Computed values

BaHg2 [P6/mmm] by DFT (r2SCAN) => interband contribution to ε2 at 3 eV 8.2, interband contribution to ε2 at 5 eV 2.4
ThCoGa4 [Cmcm] by DFT (r2SCAN) => interband contribution to ε2 at 3 eV 18, interband contribution to ε2 at 5 eV 9.2